Simulation summary

Calculations on Cr2Ga2GeO8 in C2/m with PBE+U yield an a of 13.08 Å, a lattice constant b of 2.995 Å, a lattice parameter c of 9.820 Å and a lattice angle β of the conventional cell of 127.9 degrees. With PBE, we obtain for Ge2 Ni1 Pt3 Si2 in Pm, #6 (uniaxial strain ∥ [010]: +3.6%) an a of 5.571 Å, a lattice constant b of 3.739 Å, a lattice parameter c of 5.965 Å, a calculated density of 11.30 g/cc, an average nearest-neighbour interatomic distance of 2.424 Å and a shortest bond length from Ni to its first coordination sphere of 2.428 Å.